Simulation summary

According to HSE, Hf2RuPd (space group Fm-3m) has a density of states within about 0.2 eV of the Fermi level of 0.495 states/eV per atom, a mean Fermi velocity of 5.851 10⁵ m/s, a shear modulus (Hill average) of 47.87 GPa, a Young's modulus (Hill average) of 132.0 GPa, an elastic constant C11 of 218.8 GPa and an elastic constant C12 of 162.7 GPa.